{"formula": "Na₂PtIr₂Se₆", "sg": "C2/m", "xc": "r2SCAN", "principal EFG component Vzz at the Ir site [×10²¹ V/m²]": 10.3, "electric field gradient asymmetry η at the iridium nucleus": 0.24}